Al2GaYN4 in P3m1, in the InGaAl2N4 lattice by HSE03 -> theoretical minimum vertical band gap 3.453 eV
Ga<sub>2</sub>O<sub>3</sub> (gallium sesquioxide) in R-3, +2.4% strain along [0001], no Poisson relaxation by DFT (PBEsol) -> theoretical minimum vertical band gap 2.685 eV [experiment: unstrained Ga2O3 (β, C2/m): smallest direct gap 4.9 eV (ARPES)]
MgZnSe2 in P3m1, +2.25% uniaxial strain along [0001] by HSE06@PBE -> theoretical minimum vertical band gap 2.583 eV
SSeSn<sub>2</sub> in Pmn2<sub>1</sub> by DFT (LDA) -> theoretical minimum vertical band gap 0.728 eV
Na2LiAlH6 in Fm-3m by DFT (PBE) -> theoretical minimum vertical band gap 2.879 eV
FGaHfN<sub>2</sub> in P-6m2 by DFT (PBE) -> theoretical minimum vertical band gap 1.521 eV
Mo<sub>3</sub>Te<sub>8</sub>W in Pmm2, +2% strain along [100], no Poisson relaxation by HSE06@PBE -> theoretical minimum vertical band gap 1.353 eV
AgBr (silver monobromide), freestanding sheet by hybrid DFT (HSE06) -> theoretical minimum vertical band gap 3.088 eV
BaBr<sub>2</sub>Na<sub>4</sub>S<sub>2</sub> in P4/mmm, fixed Na<sub>4</sub>BaS<sub>2</sub>I<sub>2</sub> cell by GW (G0W0@PBE) -> theoretical minimum vertical band gap 3.763 eV
AsIn<sub>4</sub>N<sub>3</sub> in P-43m, +2.25% uniaxial strain parallel to [111] by r²SCANh (remark: doubtful: the k-mesh, or the interpolation on it, may be too coarse) -> theoretical minimum vertical band gap 0.240 eV
rubidium tetrachloroplatinate in P4/mmm, under uniaxial strain of +3% in the [110] direction by DFT (PBEsol) -> theoretical minimum vertical band gap 1.936 eV
Ge<sub>3</sub>N<sub>8</sub>Si<sub>3</sub> in Pm, -3% strain along [001], no Poisson relaxation by PBE0@PBE -> theoretical minimum vertical band gap 5.943 eV